Crystal; Symmetry; Case; Theory; Remark; Result
Pd2Si; P-62m; vacancy-mediated migration of Ir, replacing palladium, with a palladium-site vacancy as its partner; RPBE on r²SCAN geometries; the same calculation in r2SCAN missed its lab check; activation energy of diffusion at a fixed vacancy concentration 1.23 eV
BeSe; F-43m; under [110] uniaxial tensile stress; DFT-PBEsol; the same calculation in r2SCAN missed its lab check; ideal tensile strength σ_ideal at the first Cauchy stress maximum 15.8 GPa
monoclinic ZrO2; P21/c; defect pair of F at an interstitial site and Nb on the Zr site, charge -1, spin 1/2, about C1 symmetry, nucleus: O with 3 Zr at 2.16 to 2.24 Å and 1 Nb at 2.24 Å, 2.24 Å from the atom with the most spin; DD-PBE0 on HSE06 geometries; -; "¹⁷O isotropic hyperfine coupling constant -2.79 MHz; ¹⁷O dipolar hyperfine coupling T (A∥ = a_iso + 2T) -3.13 MHz; ¹⁷O quadrupole coupling constant 0.42 MHz; spin-up minus spin-down electron count in the atom's Voronoi cell 0.025 electrons"
reactant complex of the gas-phase oxidative addition Ru(acac)2(CO) + SiH2Cl2 → RuH(SiHCl2)(acac)2(CO); -; "singlet; acac: acetylacetonate"; ωB97X-D3(BJ); -; "entropy difference ΔS vs. free reactants (298 K, 1 bar) -165.8 J/(mol K); r(Ru–Cl) for the extra bond linking the two reactants 2.60 Å; Mayer bond order for the additional inter-reactant Ru-Cl bond 0.27; Σq_Hirshfeld (atoms of reactant 1) -0.07 e"
wurtzite AlN(0001) capacitor with shorted WSi2(110) electrodes; -; 8 cation planes thick, tetragonal WSi2 strained to fit the film, abrupt single-domain model, polarized from bottom to top, with one N vacancy in the outermost layer at the top interface, one per 75 Å², neutral cell, planes counted from the interface that the polarization points away from; r²SCAN+rVV10; "not checked against measurements; an electrode reconstructed"; "mean net Bader charge on the cations of cation layer 1 2.39 e; mean net Bader charge on the cations of cation layer 2 2.40 e; mean net Bader charge on the cations of cation layer 3 2.40 e; mean net Bader charge on the cations of cation layer 4 2.40 e; mean net Bader charge on the cations of cation layer 5 2.40 e; mean net Bader charge on the cations of cation layer 6 2.40 e"
short-circuited Pd/PbZr0.5Ti0.5O3/Pd heterostructure (tetragonal P4mm film, all layers (001)-oriented); -; 17 cation layers thick, (Zr,Ti)O2-terminated, ordered alloy, fcc Pd electrodes strained to the film, abrupt single-domain model; spin-polarized r²SCAN+rVV10 on geometries relaxed without spin; "the same calculation in HSE06 missed its lab check; sensitive to spin"; "n-type Schottky barrier with polarisation pointing away from the interface 1.84 eV; Φn (P pointing toward the interface) 0.54 eV; hole barrier height for polarization directed away from the interface 0.98 eV; p-type SBH (polarization into the interface) 2.28 eV"
AlH3Cl on the Al-terminated (100) surface of NiAl; -; -; RPBE//rev-vdW-DF2; the same calculation in rev-vdW-DF2 missed its lab check; E_f [reference phases: Al(s), HCl(g), H2(g)] -2.81 eV
a single W adatom on Cu(111) with Mg in a quarter of its top layer; -; -; r²SCAN+rVV10; "functionals disagree on its spin; the added element's arrangement is assumed"; exchange-reaction energy with a surface atom -1.547 eV
polar orthorhombic (Pca2_1) HfO2, La on 12.5% of cation sites, Si on 6.25% of cation sites, compensating O vacancies on 3.12% of O sites; -; cell relaxed to zero stress, single Hf26La4Si2O62 SQS, lowest-energy polarization inversion path found with no imposed uniformity, 32 f.u.; r²SCAN+rVV10; -; "average volume per cation in the transition-state structure 34.45 Å³; theoretical Eg (at the transition state) 4.31 eV"
rhombohedral Bi2Te3; R-3m; Rh on the Bi site, at the chemical-potential limit giving the lowest formation energy, Δμ(Rh) = -0.8 eV, Δμ(Bi) = -0.2 eV (elemental references); r²SCAN+rVV10 with HSE06 band edges; "the defect may not keep this charge in a larger cell; not checked against measurements"; "defect formation energy of the -1 charge state for EF at the valence band edge 2.08 eV; defect formation energy of the -2 charge state for EF at the valence band edge 3.28 eV"
amorphous In-Zn oxide (In:Zn = 2:1); -; O atom (bonded to 4 In at 2.18 to 2.26 Å), defect-free, quenched sample 4; HSE06 on r²SCAN geometries; "such values missed their lab check; a learned potential made the glass"; NQCC C_Q for ¹⁷O 2.14 MHz
dissociation of one (CH3)3CN ligand from adsorbed Mo((CH3)3CN)2(N(CH3)2)2, giving Mo((CH3)3CN)(N(CH3)2)2* and (CH3)3CN*, on Mo(110) at a CH3 precoverage of 5.7 nm⁻²; -; 1.75 nm² surface supercell; harmonic transition-state theory on rev-vdW-DF2; "this method missed its lab check on clean surfaces' barriers; getting through the layer probably has a higher barrier; may be too fast, as any rise to the separated fragments isn't counted"; "log₁₀ of the forward rate constant kf (s⁻¹) at 200 °C -2.6; log₁₀ of the forward rate constant kf (s⁻¹) at 300 °C -1.1; log₁₀ of the forward rate constant kf (s⁻¹) at 400 °C 0.0; log₁₀ of the reaction probability per gas-surface collision at 300 °C, without blocking by the layer -13.2"
one Zn atom on free-standing monolayer 1H-MoTe2 with O in place of one Te of the upper face; -; where it lands from above, in a periodic sheet of 63 atoms; HSE06+rVV10 on r²SCAN+rVV10 geometries; -; "highest occupied level relative to vacuum on the atom side -5.38 eV; energy of the lowest unoccupied state referenced to the atom-side vacuum level -3.95 eV"
wz-AlN:Li,Si with 8.33% Li and 16.7% Si as percentages of all cation sites; -; σ = 0, Al36Si8Li4N48 SQS (one configuration), homogeneous P reversal, wurtzite → h-BN-like → inverted wurtzite; DFT-PBEsol; not checked against measurements; "energy barrier for polarization reversal 219.0 meV per formula unit; relative energy of the reversed state (initial state = 0, dopants not redistributed) -2.8 meV per formula unit; Psp (half the switching charge along c) 138.5 μC/cm2"
AuAl2; Fm-3m; Ta on the Au site, element-rich limits at μi = μi(pure element) or where a vacancy formation energy reaches zero, other compounds neglected; PBEsol on r²SCAN geometries; not checked against measurements; "heat of solution of bulk tantalum at the Au-rich limit 4.27 eV; heat of solution of bulk tantalum at the Al-rich limit 2.91 eV"
amorphous Ga-Zn-O with Ga:Zn = 1:5; -; "O atom (neighbours Zn at 1.92 Å (which has 4 O), Zn at 1.93 Å (4 O), Zn at 2.00 Å (4 O), Zn at 2.03 Å (3 O); 6.33 Å from the defect) at an O vacancy holding one H (charge 0; as H on metal; the missing O was bonded to 2 Ga and 1 Zn; nearest metals Ga at 1.9 Å, Ga at 2.1 Å, Zn at 2.5 Å, Zn at 2.8 Å and Zn at 2.8 Å)"; DFT (r2SCAN); "not checked against measurements; a learned potential made the glass; it may ionize in a larger cell; this form is never the stable one in HSE06"; "one-third of the trace of the ¹⁷O hyperfine tensor -72.8 MHz; ¹⁷O HFC tensor principal value of least magnitude -65.0 MHz; intermediate-magnitude principal value of the ¹⁷O hyperfine tensor -65.3 MHz; principal ¹⁷O hyperfine coupling constant of largest magnitude -88.1 MHz"
B1 MgO; -; Pd on the Mg site, overall spin moment 2 μB when the defect charge is 0, 1 μB when it is -1; DFT (r2SCAN); such energies were too low in their lab check; "vertical emission energy for radiative capture of an electron by the defect in charge state 0 0.70 eV; vertical defect-to-conduction-band transition energy, initial charge -1 3.29 eV; vertical optical emission energy, defect to valence band, charge -1 before capture 2.40 eV; vertical optical transition energy for hole ionization at q = 0 4.99 eV"
TaN; Fm-3m; free-standing (111) slab, 1.14 nm thick,, 9 atomic planes, top and bottom surfaces terminated by tantalum; PBEsol + non-self-consistent spin-orbit coupling on rescaled r²SCAN geometries; -; density of states at the Fermi level 0.427 states/(eV atom)
NbC; Fm-3m; interstitial Cl, another low site, Cl takes a site of C and pushes that atom out, Cl next to 6 Nb and 13 C, host C displaced off the lattice sites, 0.10 Å from the nearest ideal C site; r²SCAN+rVV10 on rescaled r²SCAN geometries; "not checked against measurements; the small cell strains the interstitial, raising its energy"; ZPE-uncorrected site energy measured from the r2SCAN-preferred chlorine site (coordination of 6 Nb and 6 C, host carbon displaced off the lattice sites) 0.03 eV
the reaction Si3H8* → SiH3SiH2* + SiH3* on Si-terminated MnP-type RhSi(011) (axes b < a < c) precovered with 10.1 F per nm²; -; 1.58 nm² cell; harmonic transition-state theory on RPBE//rev-vdW-DF2; "the surface itself rearranges; the layer rearranges into a lower form than its reference; the layer has a lower arrangement that the search missed; counts from the reactant's rearranged layer; the top may be too high, as its layer is in a higher form than the reactant's; may include a further rebuilding of the surface; only an estimate, as no saddle converged; the reactant is unbound in this method, so this means little"; "log₁₀ of the forward rate constant kf (s⁻¹) at 200 °C -3.6; log₁₀ of the forward rate constant kf (s⁻¹) at 300 °C -0.5; log₁₀ of the forward rate constant kf (s⁻¹) at 400 °C 1.6"
HfSiO4; I41/amd; N on O's site, net spin 1 μB at charge 0 and 0 μB at charge -1; HISS + one-dimensional multiphonon theory with HSE06 coupling; "other routes probably dominate; such values missed their lab check badly, and real capture can be far faster"; direct multiphonon-emission cross section for valence-band hole capture at room temperature, q = -1 3e-20 cm²
Ta_1 on Hf(0001); -; -; DFT-PBEsol; the same calculation in r2SCAN+rVV10 missed its lab check on metal adatoms; adsorption energy referenced to the isolated gas-phase atom (negative if bound) -6.330 eV
wurtzite AlN; P63mc; Ti on Al's site next to Zn on Al's site, charge -1, spin 1/2, about Cs symmetry, nucleus: N with 3 Al at 1.87 Å and 1 Ti at 2.10 Å, 2.1 Å from the atom with the most spin; DD-PBE0 on HSE06 geometries; -; "¹⁴N isotropic hyperfine coupling constant -3.03 MHz; ¹⁴N anisotropic hyperfine constant b (A∥ = a + 2b) 1.16 MHz; ¹⁴N quadrupole coupling constant e²qQ/h 0.27 MHz; spin-up minus spin-down electron count in the atom's Voronoi cell 0.028 electrons"
isolated Co adatom on monolayer-H-covered diamond(111), one H bonded to each top C atom; -; -; DFT-PBEsol; "the same calculation in r2SCAN+rVV10 missed its lab check on barriers; it has partly or wholly broken a bond of the surface"; minimum activation energy for surface diffusion by hopping 0.799 eV
amorphous HfO2 with a surface fluorine density of 6.7 nm⁻²; -; "C atom (bonded to 3 H and C; 0.6 Å above the adsorbate-free surface's top heavy atom; one of 2 alike) of intact adsorbed AlEt3, adsorbate coverage of 0.84 per nm²"; PBEsol ΔSCF on r²SCAN+rVV10 geometries; "not checked against measurements; one small patch, and a learned potential made the glass; the surface is metastable, as it has a lower form"; shift in carbon 1s binding energy from that of carbon bonded to 3 H and one C in the gas-phase AlEt3 monomer -0.49 eV
V_O+NH defect near the interface of orthorhombic-phase Hf0.5Zr0.5O2(100) on amorphous SiO2; -; in orthorhombic Hf0.5Zr0.5O2, 0.3 Å from interface 1; DFT (r2SCAN); "one site in one model; a nearby site is lower; a lower state of another sort isn't counted; includes a wider rearrangement of the stack; its depth differs with its charge; not checked against measurements"; E_bind (>0 = bound) relative to free NH•, charge +2 before and after 1.79 eV
B4 ZnO; -; defect pair of N on the O site and Cu on the Zn site, energetically preferred configuration in each charge state; DD-r²SCAN; not checked against measurements; "(0/-1) level relative to the valence band maximum 2.01 eV; pressure coefficient of ε(0/-1) − EV -2 meV/GPa; pressure coefficient of the energy separation from the (0/-1) level up to the CBM 17 meV/GPa"
HfS2 (P-3m1) with 5.56% of the S sites occupied by Br (1.7×10²¹ cm⁻³); -; layered bulk, neutral dopants in a periodic supercell, undoped r2SCAN+rVV10 lattice parameters, without SOC; HSE06 on r²SCAN+rVV10 geometries; this method missed its lab check; "rigid-band conductivity effective mass of the pure host at the same free-electron density 0.681 m_0; unscreened Drude plasma frequency of the pure host with equivalent rigid-band electron doping 1.83 eV"
gaseous Hf(NiPr2)(OMe)2; -; name: (diisopropylamido)dimethoxohafnium; ωB97M-V//ωB97X-D3(BJ); not checked against measurements; adiabatic ionisation potential (AIP) for forming the rearranged cation 5.26 eV
NiCl2(10-14) surface; -; ligand transfer Cl* + SiI(CH3)3 → I* + SiCl(CH3)3, which hands I to a top Ni atom (originally bonded to 5 Cl), surface unit cell of 1.44 nm²; transition-state theory on rev-vdW-DF2//r²SCAN+rVV10; r2SCAN+rVV10 missed its lab check on barriers; "common logarithm of the elementary-step rate constant in s⁻¹ at 150 °C, referenced to the adsorbed state 1.1; common logarithm of the elementary-step rate constant in s⁻¹ at 250 °C, referenced to the adsorbed state 3.3; common logarithm of the elementary-step rate constant in s⁻¹ at 350 °C, referenced to the adsorbed state 4.7"
gas-phase protolysis Ti(N(CH3)2)3Cp + N2H4 → Ti(N(CH3)2)3(NH2NH) + CpH; -; -; r²SCAN-D4//ωB97X-D3(BJ); the same calculation in ωB97M-V missed its lab check on transition metals' reaction enthalpies; molar reaction enthalpy ΔrH at T = 298 K 39.0 kJ/mol
SiO2; P3121; (10-10) facet, α-quartz structure, 17.0 Å slab, a corrugated cut whose sides interlock by 1.15 Å, with O outermost on both sides, reconstructed in a cell of 7.31 × 7.31 Å at 96°, on one of the slab's two faces, for the outermost O atom; DFT (r2SCAN); "the slab may have begun to change phase, so it may depend on the thickness; may depend on the slab's thickness"; "Bader atomic charge (minimum of 2 unique values) -1.62 e; Bader charge (higher of 2 distinct values) -1.60 e; nearest-neighbor O–Si distance (smaller of 2 distinct values) 1.633 Å; nearest-neighbor O–Si distance (larger of 2 distinct values) 1.67 Å"